Within GGA-PBEsol, Hf1 Si2 Ta1 W2 (Fmm2) is found to have a volume per atom of 15.4 Å³/atom. Within HSE06, La2Y2GePTe2 (Cmmm) (3 + 3 superlattice) is found to have a calculated band gap of 0.00 eV. O2 Pt1 Zn1 (R-3m) was studied in MS-B86bl (remark: doubtful: it includes the strain energy of another functional's geometry), where its E_form equals -0.59 eV/atom. Au1 Fe1 Y2 (P4/mmm) was studied in LDA, where its density of electronic states g(E) within roughly 0.4 eV on either side of the Fermi level equals 0.871 states/eV per atom.